Computed values

formula & symmetry & system & functional & result \\
\hline
KH2P & P2_1/m, No. 11 & - & MACE-MPA-0+D3(BJ) (machine-learned potential) & ΔE_f -0.35 eV atom⁻¹ \\
Hf2W2C3 & R-3m, No. 166 & chlorine incorporated on the carbon sublattice (Cl_C) (next to 3 Hf and 3 W), sublattice concentration 1/12 & DFT (PBE) & substitutional energy 3.22 eV \\
TaMoSe4 & Cm, No. 8 & nanosheet, 2 layers thick & DFT (LDA) & density of states within about 0.2 eV of the Fermi energy 0.603 states/eV per atom \\
Li2Co3NbO8 & P6_3mc, No. 186 & neutral vacant oxygen site (Va_O) (site 4 of 4), supercell of 28 atoms & DFT (PBE) & mean outward relaxation of the nearest neighbours around the defect 0.071 Å; largest atomic shift in the host crystal 0.320 Å \\